Computed values

compound	case	functional	remark	emission bandwidth at room temperature for hole capture by a center of charge +2 [eV]
3C-silicon carbide	Ti interstitial defect	DD-RSH-CAM	a lower state may be missing; this method missed its lab check on levels	0.37